First-principles data

When the reaction W(CO)6 → W(CO)5* + CO* (dissociative adsorption) on bare W(110) surface (1.13 nm² cell) is calculated with r2SCAN+rVV10 (remark: not checked against measurements), the reaction energy (from the separated reactants to the product, at the best site found) is -6.31 eV.
When the reaction HfH(cyclo[CCHCHCHCH])(NH)Cl* → HfH(cyclo[CCHCHCHCH])(NH)* + Cl* on Hf/N-terminated HfN(100) is calculated with rev-vdW-DF2 (remark: this method puts whole depositions too far uphill), the reaction energy (each species adsorbed separately) is -0.02 eV.
When the H-transfer step from adsorbed N(CH3)2 to the Pt(111) surface, N(CH3)2* → CH3NCH2* + H* is calculated with RPBE//rev-vdW-DF2 (remark: not checked against measurements), the reaction energy (each species adsorbed separately) is -0.33 eV.
We ran optB88-vdW//rev-vdW-DF2 on the reaction Al(N(CH3)2)2(hfac)* → Al(N(CH3)2)(hfac)* + N(CH3)2* on Al/Cu-terminated η2-CuAl(001) (axes b < c < a) (hfac: hexafluoroacetylacetonate) (remark: this method puts whole depositions too far uphill) and found that its reaction energy (each species adsorbed separately) is -0.12 eV.
When the reaction Al(CH3)3(g) → Al(CH3)2* + CH3* (dissociative adsorption) at neighbouring atoms of two dimers in one row (bare Si and bare Si) on otherwise H-covered Si(001) with a (2×1) reconstruction (2.36 nm² cell) is calculated with ωB97M-V//r2SCAN+rVV10 (remark: not checked against measurements), the reaction energy (from the separated reactants to the product) is -3.07 eV.
When the reaction N(CH3)2* → CH3NCH2* + H* on Al/Ru-terminated RuAl(110) is calculated with rev-vdW-DF2 (remark: not checked against measurements), the reaction energy (each species adsorbed separately) is -0.70 eV.
When the reaction Si-CH3 + CH3OH → Si-OCH3 + CH4 of one molecule with one Si-CH3 bond in organosilicate glass (SiCOH) with one methyl group to three Si (modelled as Si30C10O55H30) (at one 1.83 Å bond picked for a low transition state, with the attacked Si bonded to 3 O and 1 C, and the leaving C to 3 H and 1 Si at angles of 108°, 112° and 113° to the bond) is calculated with PBE0-D3(BJ) on r2SCAN+rVV10 geometries (remark: the same calculation in r2SCAN+rVV10 missed its lab check on reaction energies; the glass is a bond-switching model), the reaction energy (from the free gas and the empty glass, with the by-product removed to the gas, negative if favourable) is -1.19 eV.
When NiCl2* dissociation into NiCl* and Cl* on Si-terminated NiSi2(111) with 6.1 preadsorbed I atoms per nm² (1.15 nm² cell) is calculated with r2SCAN+rVV10//rev-vdW-DF2 (remark: this method puts whole depositions too far uphill; a bond is so stretched that an adsorbate may be little more than its pieces; an adsorbed state may be short-lived), the reaction energy (each species adsorbed separately) is -0.41 eV.
We ran r2SCAN+rVV10//rev-vdW-DF2 on O transfer from adsorbed HCOOH to the surface, leaving adsorbed CHOH, on Rh(111) already bearing 1.9 MeCp ligands per square nanometer (1.57 nm² cell) (remark: not checked against measurements; the slab's lower magnetic state isn't used) and found that its reaction energy (each species adsorbed separately) is 0.05 eV.
We ran optB88-vdW//rev-vdW-DF2 on the reaction CH2NH* → CH2N* + H* on Al-terminated D023-ZrAl3(110) (remark: not checked against measurements) and found that its reaction energy (each species adsorbed separately) is -0.48 eV.
When the reaction [CH3][N]1[SiH2]2[N]([CH3])[C]12[CH3]* → [CH3][N]1[SiH]2[N]([CH3])[C]12[CH3]* + H* on Ni/Si-terminated NiSi(010) (axes b < a < c) is calculated with rev-vdW-DF2 (remark: not checked against measurements; a bond is so stretched that an adsorbate may be little more than its pieces; a pose with a barely broken bond is lower), the reaction energy (each species adsorbed separately) is -0.44 eV.
When HCOOH* → HCOO* + H* on Ru(0001) precovered with 5.9 CH3/nm² (1.02 nm² cell) is calculated with r2SCAN+rVV10//rev-vdW-DF2 (remark: not checked against measurements), the reaction energy (each species adsorbed separately) is -1.44 eV.
We ran r2SCAN+rVV10//rev-vdW-DF2 on the reaction Cu(hfac)(vtms)* → Cu(CF3C(O)CC(CF3)O)(vtms)* + H* on Al/Cu-terminated θ-CuAl2(101) (hfac: hexafluoroacetylacetonate, vtms: vinyltrimethylsilane, SiC5H12) (remark: this method puts whole depositions too far uphill; a bond is so stretched that an adsorbate may be little more than its pieces) and found that its reaction energy (each species adsorbed separately) is 0.02 eV.
We ran r2SCAN+rVV10 on the reaction Cl* + H* → HCl (ligand's removal by adsorbed hydrogen; following HCl → Cl* + H*) on bare Cu(111) surface (0.88 nm² cell) (remark: not checked against measurements) and found that its reaction energy (to the separated products) is 1.67 eV, its reaction energy (to the adsorbed products, before desorption) is 1.43 eV and its desorption energy of the gaseous product is 0.24 eV.
We ran optB88-vdW//rev-vdW-DF2 on the reaction Ni(iPr-amd)* + H* → Ni* + HiPr-amd* on Al-terminated Ni2Al3(10-11) (HiPr-amd: N,N'-diisopropylacetamidine, iPr-amd: N,N'-diisopropylacetamidinate) (remark: this method puts whole depositions too far uphill) and found that its reaction energy (each species adsorbed separately) is 0.50 eV.
We ran rev-vdW-DF2 on the reaction CH3OH* → CH3* + OH* on Mo(110) precovered with 1.7 C6H6 per nm² (1.75 nm² cell) (remark: not checked against measurements) and found that its reaction energy (each species adsorbed separately) is -1.87 eV.